First-principles data

Crystal & Symmetry & System & Functional & Remark & Result \\
\hline
hexagonal In1 Sr1 & #194 & - & MS1 & doubtful & density of states within about 0.2 eV of the Fermi level 0.590 states/eV per atom \\
TiFeN & P4/nmm & - & PBEsol+SOC & - & density of states within about 0.2 eV of the Fermi level 0.596 states/eV per atom; largest spin moment on one atom 2.313 μB; largest orbital moment on one atom, in size 0.053 μB \\
rhombohedral Fe1 K1 O3 & #148 & - & LAK & - & electron effective mass 3.40 m_e \\
rhombohedral Cu1 In1 O6 Sn2 & #146 & under uniaxial strain of -1.5% in the [0001] direction & PET-OMat-S (machine-learned potential) & - & energy relative to the unstrained cell 0.974 meV/atom; uniaxial stress, positive in tension -1.550 GPa \\
monoclinic Cd4 Hg1 Se5 Te1 Zn1 & #8 & under uniaxial strain of +3% in the [001] direction & hybrid DFT (HSE06) & - & volume 29 Å³/atom \\
monoclinic Co2 O4 Yb1 & #10 & - & DFT (PBEsol) & 4f moments left out & density of states within about 0.4 eV of the Fermi level 0.810 states/eV per atom; largest spin moment on one atom 1.844 μB \\
tetragonal Fe1 Pt1 Rh1 & #107 & - & DFT (PBEsol) & not the ground state & magnetic moment 1.0 μB/atom \\
r-BN & #160 & shear strain of +4.5% between the [1-100] and [11-20] directions & hybrid DFT (HSE06) & - & electron effective mass 0.47 m_e \\
pyrite-type GeN2 & Pa-3 & -3% uniaxial strain along [111], other dimensions held & GW (G0W0@r2SCAN) & - & calculated band gap 4.4 eV \\
orthorhombic Pt1 Ta1 & #51 & - & BEEF-vdW & - & volume 17 Å³/atom \\
monoclinic Cr3 Fe2 O12 & #14 & - & hybrid DFT (HSE06) & not the ground state & calculated band gap 2.7 eV \\
rhombohedral S6 Ta3 W1 & #146 & under uniaxial strain of +0.8% in the [11-20] direction & PET-MAD-S 1.6 (machine-learned potential) & - & volume 17 Å³/atom \\
orthorhombic Cr1 Ir1 O8 Sc2 & #65 & - & DFT (r2SCAN) & - & volume 11 Å³/atom \\
orthorhombic Cr4 Mn1 W1 & #51 & - & DFT (r2SCAN) & - & calculated band gap 0.0 eV \\
trigonal Hg2 Mg6 S7 Se1 & #156 & at the lattice parameters of Hg2Cd6S7Se & hybrid DFT (HSE06) & - & calculated band gap 1.9 eV \\
tetragonal Ba1 Mo1 O4 & #141 & - & r2SCAN+rVV10 & - & electron effective mass 1.08 m_e \\
cubic Cr1 Cu3 & #221 & at the lattice parameters of CrIr3 & PET-OMat-S (machine-learned potential) & - & shear modulus (Hill average) 29.06 GPa; Young's modulus (Hill average) 77.47 GPa; elastic constant C11 96.65 GPa; elastic constant C12 67.58 GPa; elastic constant C44 46.07 GPa; Poisson's ratio (Hill average) 0.333 \\
Hf4TiMo & Amm2 & at 4 GPa & DFT (PBEsol) & - & density of states within about 0.2 eV of the Fermi level 1.263 states/eV per atom \\
orthorhombic Cd1 O10 V4 & #38 & - & hybrid DFT (HSE06) & - & magnetic moment 0.1 μB/atom \\
Ba2SrCaP2O & Immm & - & hybrid DFT (HSE06) & - & lattice constant a 4.687 Å; lattice constant b 4.834 Å; lattice constant c 16.73 Å; density 4.209 g/cm³; mean distance to the nearest neighbour 2.744 Å \\
trigonal Cu1 Pd2 Pt3 & #164 & - & revTPSS & - & formation energy -0.1 eV/atom \\
orthorhombic LaTaO4 & - & - & hybrid DFT (HSE06) & - & calculated band gap 4.9 eV \\
NaBSe2 & I-42d & - & EV93 & - & calculated band gap 2.7 eV \\
orthorhombic Mn1 O4 V1 & #26 & - & CHGNet 0.3.0 (machine-learned potential) & without LO-TO splitting & highest zone-center phonon 583 cm-1 \\